DFT results

| crystal | symmetry | case | functional | remark | result |
|---|---|---|---|---|---|
| the gas-phase reaction MnCp(CO)2(PH3) → MnCp(CO)(PH3) + CO | - | - | ωB97M-V//PBE0-D3(BJ) | this method missed its lab check; unsure, as CCSD(T) disagrees | BDE_298 168.3 kJ/mol; reaction free energy at 298 K and 1 bar 115 kJ/mol; reaction free energy at 500 K and 1 bar 79 kJ/mol; reaction free energy at 700 K and 1 bar 44 kJ/mol |
| gas-phase reaction e + C₆F₁₂O → CF₃CF₂C(O)C(CF₃)₂⁺ + F + 2e with rearrangement of the fragment ion | - | parent molecule: perfluoro(2-methyl-3-pentanone) | B2GP-PLYP-D3(BJ)//ωB97X-D3(BJ) | this method's mean absolute error is over its lab check's limit | E_th (thermochemical, 0 K) 12.38 eV |
| electron-induced cleavage of a free TiF₂(OH) molecule into neutral TiF₂, the OH⁺ fragment ion and 2 outgoing electrons | - | - | PBE0-D3(BJ)//ωB97X-D3(BJ) | not checked against measurements | E_th (thermochemical, 0 K) 18.01 eV |
| HfSiO₄ | I4₁/amd, No. 141 | B replacing O (B_O) | r2SCAN with HSE06 band edges | the host's gap may be too narrow | E(+3/+2) - E_VBM 3.57 eV; E_CBM - E(+3/+2) 3.67 eV; E(+2/+1) - E_VBM 3.88 eV; E_CBM - E(+2/+1) 3.37 eV; E(−1/−2) - E_VBM 5.27 eV; E_CBM - E(−1/−2) 1.98 eV |
| wurtzite Al0.83Sc0.17N with Lu on 2.08% of the cation sites | - | stress-free, one quasi-random Al39Sc8LuN48 cell, single domain | DFT (LDA) | not checked against measurements | piezoelectric coefficient e33 2.14 C/m²; piezoelectric coefficient e31 -0.73 C/m²; piezoelectric coefficient e15 -0.33 C/m²; effective piezoelectric stress coefficient e31,f of a clamped film -1.81 C/m² |
| dissociation of adsorbed CH₂CCCHCHCH into adsorbed CH₂CCCHCHC and H on Rh(211) | - | - | RPBE//rev-vdW-DF2 | - | activation energy (E_a) relative to the adsorbed reactant state 0.56 eV |
| pristine TiN(100) | - | reaction [C5H9O2]* + MoO2Cl2 → Cl* + [C5H9O2]MoO2Cl* at a full inhibitor layer of pivalic acid (bound by tBuCOOH → C5H9O2* + ½ H2; 3.9 per nm²), less one molecule per cell,, A = 1.78 nm² per cell | optB88-vdW//r2SCAN+rVV10 | not checked against measurements; a higher saddle may lie on the way; an unconfirmed saddle; other bonds change too | energy of the transition state with respect to the separated reactants 1.39 eV |
| amorphous InGaZnO4 of low density (5.24 g/cm³) | - | O atom (bonded to 3 In; 3.37 Å from the defect) at interstitial H (charge -1; as a hydroxyl; nearest metals In at 2.5 Å, In at 2.7 Å, Zn at 2.8 Å, In at 2.8 Å and In at 3.1 Å) | DFT-r2SCAN | such values missed their lab check; a learned potential made the glass; metals trap two of the electrons, and in HSE06 such forms are almost never as stable as charge +1; includes a lasting rearrangement of the glass | ¹⁷O NMR quadrupolar coupling parameter C_Q 4.58 MHz; asymmetry η_Q of the quadrupole coupling tensor 0.43 |
| the aqueous cleavage of the Ta-N bond of TaO(OH)2-NHTaO(OH)2 (a cluster model of the oxidised surface of a nitride of Ta) by H2O2 (keeping its O-O bond) | - | 3 further explicit waters, etchant at 1 mol/L, a path on which the metal first binds the new group | r2SCAN-D4/SMD//B3LYP-D4 | this method missed its lab check; includes the metal's uptake of water; the metal may hold too few waters; forms with a further bridge, which can be much lower, were left out | Gibbs energy change ΔG for forming the prereaction complex from the separated reactants at 25 °C -79.3 kJ/mol; ΔG of TS1 for Ta-O bond formation at 25 °C with respect to the separate reactants -76.5 kJ/mol; relative free energy ΔG of IM1 at 25 °C (bond still intact, new ligand other than water at the metal centre, separated reactants taken as zero) -87.2 kJ/mol; Gibbs free energy of TS2 (2 H transfers) relative to the separated reactants at 25 °C -96.5 kJ/mol; ΔG(IM2) relative to isolated reactants (bond unbroken, new metal-bound group other than H₂O, T = 25 °C) -101.0 kJ/mol; Gibbs free energy of the product complex relative to the separated reactants at 25 °C -137.4 kJ/mol |
| electron-induced heterolytic cleavage RhHCl₂ → RhCl₂⁺ + H⁻ in the gas phase | - | - | r2SCAN-D4//ωB97X-D3(BJ) | not checked against measurements; a ground state's spin is unsure | E_th (thermochemical, 0 K) 11.57 eV |
| hydroxylated α-Al₂O₃(0001) slab carrying 15.3 bridging OH groups per square nanometer of surface | - | C atom (in C6H6N; bonded to H and 2 C; one of 5 alike) of the adsorbed product of the step OH* + aniline → NHPh* + H2O, areal coverage of 0.73 per square nanometer | r2SCAN+rVV10 | the product may have lower forms | length of the C–H bond 1.08 Å; bond length d(C-C) 1.39 Å; height above the topmost non-hydrogen atom of the adsorbate-free surface 4.4 Å |
| the reaction Ru(acac)2(CO)2* → Ru(acac)2(CO)* + CO* on Al-terminated RuAl(100) precovered with 1.9 acac per nm² | - | 1.61 nm² cell, acac: acetylacetonate | optB88-vdW//rev-vdW-DF2 | the same calculation in rev-vdW-DF2 missed its lab check on clean surfaces' barriers; the barrier may be too high, as the path starts above the reactants' lowest state; the saddle has no imaginary mode on a rigid slab | activation energy (E_a) relative to the adsorbed reactant state 1.43 eV |